Simulation summary

Task: estimate the r²SCAN+rVV10 result for a surface Cu atom (bonded to 9 Cu, and to Cl of the adsorbate; 0.1 Å above the adsorbate-free surface's top heavy atom; one of 2 alike) beside intact adsorbed MoO2Cl2 on bare Cu(111) surface (adsorption density 1.14 nm⁻²) (remark: partly dissociated, with a bond stretched by over 18%; at best metastable, as a reacted form is lower).
Answer: lower end of the Cu–Cu bond-length range 2.47 Å, largest bonded Cu–Cu distance 2.59 Å and distance from surface Cu to the bonded Cl atom of the adsorbate 2.41 Å

Task: estimate the transition-state theory on optB88-vdW//r²SCAN+rVV10 result for the reaction MoOCl4 → MoOCl3* + Cl* on bare amorphous HfO2 (1.19 nm² cell, gas at 10 Pa) (remark: r2SCAN+rVV10 missed its lab check on sticking probabilities; an upper limit; no saddle was found; one patch of a glass that a learned potential made; other bonds change too; the adsorbed molecule has a nearly broken bond).
Answer: log10 of the net rate per site in s⁻¹ at 150 °C, ignoring competing reactions 4.2, log10 of the net rate per site in s⁻¹ at 250 °C, ignoring competing reactions 4.2, log10 of the net rate per site in s⁻¹ at 350 °C, ignoring competing reactions 4.1 and log10 of the net rate per site in s⁻¹ at 450 °C, ignoring competing reactions 4.1

Task: estimate the HSE06 result for polar orthorhombic (Pca21) ZrO2 with Al on 6.25% of the cation sites and W on 3.12% of the cation sites (stress-free, one quasi-random Zr29Al2WO64 cell, single domain, axis 1 the long one and 3 along the polarization as counted from fluorite) (remark: not checked against measurements).
Answer: second-order elastic constant C44 76 GPa, second-order elastic constant C55 37 GPa and second-order elastic constant C66 88 GPa

Q: What does r2SCAN give for a Ga atom (bonded to 4 O; 3.61 Å from the defect) at an O vacancy holding two H (charge 0; as two H on metals; the missing O was bonded to 2 In and 1 Zn; nearest metals In at 2.1 Å, In at 2.5 Å, Zn at 2.5 Å, Zn at 2.6 Å and Zn at 3.7 Å) in amorphous InGaZnO4 of low density (4.75 g/cm³) (remark: such values missed their lab check; a learned potential made the glass)?
A: The NQCC C_Q for Ga-71 is -13.8 MHz and the asymmetry parameter η of the electric field gradient tensor is 0.82.